Computed values

With DFT-LDA, we obtain for TiNbRu2 (space group P4/mmm) (remark: doubtful: it includes the strain energy of another functional's geometry) a ΔE_f of -0.5 eV atom⁻¹.
With GGA-PBEsol, we obtain for GaInO3 (space group R-3) a ΔE_f of -1.8 eV atom⁻¹.
With PET-OMat-S (machine-learned potential), we obtain for TaNbMo3 (space group R3m) a ΔE_f of -0.1 eV atom⁻¹.
Calculations on SnGeSi2O8 (space group C2) with r²SCAN (remark: doubtful: it includes the strain energy of another functional's geometry) yield a ΔE_f of -2.3 eV atom⁻¹.
With PET-OMat-S+D3(BJ) (machine-learned potential), we obtain for LiGaS2 (space group R3m) a ΔE_f of -1.0 eV atom⁻¹.
With GGA-PBE, we obtain for PtNi2 (space group Immm) (remark: doubtful: it includes the strain energy of another functional's geometry) a ΔE_f of -0.1 eV atom⁻¹.
Experimentally, WO2 (P21/c) has a formation enthalpy of -589.9 kJ/mol (298 K). Calculations on rutile WO2 (space group P42/mnm) with GGA-PBE (remark: doubtful: it includes the strain energy of another functional's geometry) yield a ΔE_f of -1.8 eV atom⁻¹.
With GGA-PBEsol, we obtain for ZnCdHg2S4 (space group P-42m) a ΔE_f of -0.5 eV atom⁻¹.
Calculations on M′-NdTaO4 with SevenNet-l3i5 (machine-learned potential) yield a ΔE_f of -3.2 eV atom⁻¹.
Calculations on TaNbP2 (space group Pc) with r²SCAN yield a ΔE_f of -1.1 eV atom⁻¹.
With GGA-PBE, we obtain for Zr2O2STe (space group P21) (remark: doubtful: it includes the strain energy of another functional's geometry) a ΔE_f of -2.2 eV atom⁻¹.
Calculations on Cd6TeSSe4 (space group Cm) with PW91 (remark: doubtful: it includes the strain energy of another functional's geometry) yield a ΔE_f of -0.6 eV atom⁻¹.
Calculations on Ni8SnGeSi6 (space group Amm2) with WC yield a ΔE_f of -0.4 eV atom⁻¹.
Calculations on Si3GeN4O2 (space group P1) with PBE+D3(BJ) (remark: doubtful: it includes the strain energy of another functional's geometry) yield a ΔE_f of -1.4 eV atom⁻¹.
Calculations on InAlN2 (space group Cm) with PBE+D3(BJ) yield a ΔE_f of -0.8 eV atom⁻¹.
Calculations on LuScTaNbO8 (space group P2) with GGA-PBEsol yield a ΔE_f of -3.2 eV atom⁻¹.